Calculated properties

When a (001)-oriented Ba2PtAg surface (Amm2, #38) is calculated with r²SCAN, the r²SCAN ΔE_ads(O) is -1.21 eV.